Calculated properties

DFT (r2SCAN) gives Ti₃Mn₂Ag [P4/mmm] an unscreened plasma frequency of 3.48 eV, an rms band velocity at the Fermi level of 3.56 ×10⁵ m/s, an electrical resistivity times electron MFP of 15.3 ×10⁻¹⁶ Ω m², a plasma frequency along the direction where it is lowest of 3.42 eV, a max. plasma freq. of 3.60 eV and a ρλ product along the best axis of 13.3 ×10⁻¹⁶ Ω m². DFT (r2SCAN) predicts that ZrRhGa [P6̄2m] has an unscreened plasma frequency of 3.17 eV, an rms band velocity at the Fermi level of 3.35 ×10⁵ m/s, an electrical resistivity times electron MFP of 18.4 ×10⁻¹⁶ Ω m², a plasma frequency along the direction where it is lowest of 2.37 eV, a max. plasma freq. of 4.34 eV and a ρλ product along the best axis of 11.2 ×10⁻¹⁶ Ω m². r2SCAN+rVV10 gives CaLa₄As₅ [Immm] an unscreened plasma frequency of 2.27 eV, an rms band velocity at the Fermi level of 2.92 ×10⁵ m/s, an electrical resistivity times electron MFP of 30.8 ×10⁻¹⁶ Ω m², a plasma frequency along the direction where it is lowest of 1.80 eV, a max. plasma freq. of 2.64 eV and a ρλ product along the best axis of 23.0 ×10⁻¹⁶ Ω m². DFT (r2SCAN) gives Mn5C2 [C2/c] an unscreened plasma frequency of 2.05 eV, an rms band velocity at the Fermi level of 2.16 ×10⁵ m/s, an electrical resistivity times electron MFP of 26.3 ×10⁻¹⁶ Ω m², a plasma frequency along the direction where it is lowest of 1.69 eV, a max. plasma freq. of 2.33 eV and a ρλ product along the best axis of 21.7 ×10⁻¹⁶ Ω m². DFT (r2SCAN) gives Y2Pt4Ge3Si [P-4m2] an unscreened plasma frequency of 4.85 eV, an rms band velocity at the Fermi level of 5.93 ×10⁵ m/s, an electrical resistivity times electron MFP of 13.0 ×10⁻¹⁶ Ω m², a plasma frequency along the direction where it is lowest of 3.69 eV, a max. plasma freq. of 5.34 eV and a ρλ product along the best axis of 10.8 ×10⁻¹⁶ Ω m². DFT (r2SCAN) gives MgAgAl₃ [P2₁/m] an unscreened plasma frequency of 5.77 eV, an rms band velocity at the Fermi level of 8.98 ×10⁵ m/s, an electrical resistivity times electron MFP of 14.5 ×10⁻¹⁶ Ω m², a plasma frequency along the direction where it is lowest of 5.48 eV, a max. plasma freq. of 6.03 eV and a ρλ product along the best axis of 14.0 ×10⁻¹⁶ Ω m². DFT (r2SCAN) predicts that Ni₅Cu₂SiB₂ [P4/mbm] has an unscreened plasma frequency of 3.57 eV, an rms band velocity at the Fermi level of 3.37 ×10⁵ m/s, an electrical resistivity times electron MFP of 14.8 ×10⁻¹⁶ Ω m², a plasma frequency along the direction where it is lowest of 2.78 eV, a max. plasma freq. of 4.78 eV and a ρλ product along the best axis of 8.56 ×10⁻¹⁶ Ω m². DFT (r2SCAN) gives Sr₂CuTe₂F₂ [P4̄m2] an unscreened plasma frequency of 2.23 eV, an rms band velocity at the Fermi level of 3.62 ×10⁵ m/s, an electrical resistivity times electron MFP of 37.6 ×10⁻¹⁶ Ω m², a plasma frequency along the direction where it is lowest of 0.23 eV, a max. plasma freq. of 2.73 eV and a ρλ product along the best axis of 25.3 ×10⁻¹⁶ Ω m². DFT (r2SCAN) gives Y2Pt2Al [Immm] an unscreened plasma frequency of 4.24 eV, an rms band velocity at the Fermi level of 5.07 ×10⁵ m/s, an electrical resistivity times electron MFP of 15.6 ×10⁻¹⁶ Ω m², a plasma frequency along the direction where it is lowest of 2.55 eV, a max. plasma freq. of 5.63 eV and a ρλ product along the best axis of 10.4 ×10⁻¹⁶ Ω m². DFT (r2SCAN) predicts that Ba₂Sr₆Ni [Fm3̄m] has an unscreened plasma frequency of 1.81 eV, an rms band velocity at the Fermi level of 2.95 ×10⁵ m/s, an electrical resistivity times electron MFP of 48.5 ×10⁻¹⁶ Ω m² and a transport spin polarization P_t of -8 %. DFT (r2SCAN) predicts that Hf₄TaN₄ [I4/m] has an unscreened plasma frequency of 3.71 eV, an rms band velocity at the Fermi level of 5.00 ×10⁵ m/s, an electrical resistivity times electron MFP of 19.9 ×10⁻¹⁶ Ω m², a plasma frequency along the direction where it is lowest of 2.90 eV, a max. plasma freq. of 4.05 eV and a ρλ product along the best axis of 16.6 ×10⁻¹⁶ Ω m². DFT (r2SCAN) predicts that V₈Al₃ [C2/m] has an unscreened plasma frequency of 2.40 eV, an rms band velocity at the Fermi level of 1.85 ×10⁵ m/s, an electrical resistivity times electron MFP of 18.0 ×10⁻¹⁶ Ω m², a plasma frequency along the direction where it is lowest of 1.44 eV, a max. plasma freq. of 3.24 eV and a ρλ product along the best axis of 11.7 ×10⁻¹⁶ Ω m².